Simulation summary

Compound	Space group	Method	Result
C4H2CdN2O2	C2/c	r2SCAN+rVV10	N 2p orbital occupancy per atom 3.5; barycentre of the filled part of the N 2p band referenced to the valence band edge E_v -5.02 eV; H 1s orbital occupancy per atom 0.6; barycentre of the filled part of the H 1s band referenced to the valence band edge E_v -6.45 eV
Ti2NiCu3	Fddd	r2SCAN	density of electronic states at ε_F 0.28 per eV per atom
monoclinic CuTiF6	C2/c	r2SCAN	b-axis electron effective mass 9.9 m0; electron effective mass m* along a direction tilted 12° from the reciprocal axis a* 28 m0
monoclinic RhAu3Sn6	P21/c	r2SCAN	heat of formation -0.15 eV/atom
rhombohedral SrMn4S8	R-3m	r2SCAN	heat of formation -1.06 eV/atom
monoclinic Ba2SrYO4	P2/m	r2SCAN	stiffness matrix element C11 169 GPa; stiffness matrix element C12 54.9 GPa; stiffness matrix element C13 61.5 GPa; stiffness matrix element C22 173 GPa; stiffness matrix element C23 66.3 GPa; stiffness matrix element C33 172 GPa
tetragonal Au5GaSb	P4/mmm	r2SCAN	spectral reflectance R(λ) at 450 nm 65 %; spectral reflectance R(λ) at 550 nm 73 %; spectral reflectance R(λ) at 633 nm 76 %; spectral reflectance R(λ) at 650 nm 77 %
monoclinic C13H9BrOS	P21	r2SCAN+rVV10	energy separation between the two highest valence bands 0.00 eV
C30H24Cl6N4O8Zn2	P-1	r2SCAN+rVV10	mean Bader effective charge Q_B of N -1.33 e; mean Bader effective charge Q_B of H 0.08 e; mean Bader effective charge Q_B of Zn 1.39 e; mean Bader effective charge Q_B of C 0.40 e; mean Bader effective charge Q_B of O -1.26 e; mean Bader effective charge Q_B of Cl -0.24 e
Co4Pt	I4/m	r2SCAN	density of electronic states at ε_F 0.92 per eV per atom
monoclinic Ba3PdIn	C2/m	r2SCAN	modulus of rigidity 8.3 GPa; Young's modulus 21.8 GPa; lateral contraction ratio ν 0.31; ρ_calc 5.11 g/cm³; bulk modulus of elasticity 19.0 GPa; Ranganathan–Ostoja-Starzewski anisotropy index 0.97
orthorhombic Cu3GeSe2S2	Fmm2	r2SCAN	modulus of rigidity 29.7 GPa; Young's modulus 79.2 GPa; lateral contraction ratio ν 0.33; ρ_calc 5.18 g/cm³; bulk modulus of elasticity 78.7 GPa; Ranganathan–Ostoja-Starzewski anisotropy index 0.86
Ti2CoB2	P4/mbm	r2SCAN	closest B–B contact distance 1.76 angstrom; minimum cobalt–boron bond distance d_min 2.33 angstrom; minimum titanium–boron bond distance d_min 2.33 angstrom
monoclinic ordered La3SbTe1.5S0.5	C2/m	r2SCAN+rVV10	intraband plasma frequency 2.17 eV; v_F,rms 4.06 ×10⁵ m/s; interconnect figure of merit ρλ 45.0 ×10⁻¹⁶ Ω m²; minimum plasma frequency 1.81 eV; Drude plasma energy (maximum over directions) 2.53 eV; ρ_0λ along the best axis 33.6 ×10⁻¹⁶ Ω m²
trigonal TlPbInCl6	P312	r2SCAN+rVV10	conduction-band effective mass 0.92 m0
orthorhombic Ti3O	Cmmm	r2SCAN	average Bader volume of Ti 14.5 Å³; average Bader volume of O 9.8 Å³